DFT results

When Ag4CuInSn2 [Pm, No. 6] (-1% biaxial strain in the (010) plane) is calculated with r2SCAN meta-GGA, the longest Cu–neighbour distance in the first coordination sphere is 3.418 angstrom and the εzz (z normal to the (010) plane) is 1.113 %. We ran GGA-PBEsol on TiVO4 [Pmn21] and found that its largest atomic spin magnetic moment is 0.625 μ_B. When HfSiO4 [P21, No. 4] (-3% biaxial strain in the (001) plane) is calculated with GGA-PBEsol, the unit cell dimension a is 7.685 angstrom, the b-axis length is 7.712 angstrom, the unit cell dimension c is 7.915 angstrom, the ρ is 3.831 g/cc, the average nearest-neighbour interatomic distance is 1.723 angstrom and the shortest Hf–X distance (X in the first shell) is 1.919 angstrom. Experimentally, unstrained HfSiO4 (tetragonal, I41/amd) has a density of 7 g/cm³ (298 K). We ran RPBE on a sheet of HfSnSe2Te2 (+1.5% biaxial strain in its plane) and found that its density of electronic states g(E) within roughly 0.2 eV on either side of the Fermi level is 0.277 states/eV per atom. When Ga2Al2NP3 [Pm, No. 6] is calculated with r2SCAN+D3(BJ), the calculated Eg is 1.44 eV. When vacancy-ordered double perovskite Cs2TeI6 is calculated with GGA-PBEsol, the compression modulus is 12 GPa. We ran rigid-ion Morse (force field) on ordered SrZr0.5Ti0.5O3 [Fm-3m, No. 225] and found that its volume per atom is 13.1 Å³ per atom. We ran PBE+U on Li3Mn6O13 [C2/m, No. 12] and found that its formation energy per atom is -1.81 eV atom⁻¹. We ran r2SCAN+rVV10 on BaSnS2 [P21/c, No. 14] (+1% uniaxial strain along [010]) and found that its me* is 0.68 m₀. We ran r2SCAN meta-GGA on ScSbSeTe2 [Imm2] and found that its ρ is 5.738 g/cc, its average nearest-neighbour interatomic distance is 2.887 angstrom, its unit cell dimension a is 3.905 angstrom, its b-axis length is 5.819 angstrom, its unit cell dimension c is 25.51 angstrom and its average nearest-neighbor distance at the 6-coordinate Sc site is 2.882 angstrom. When IrFe [R-3m, No. 166] is calculated with DFT-LDA, the net magnetization is 0.00 μB per atom. When In3As2Sb [P3m1, No. 156] (+2.4% shear strain between [1-100] and [0001]) is calculated with GGA-PBEsol, the elastic strain energy is 1.050 meV atom⁻¹ and the τ is 0.463 GPa.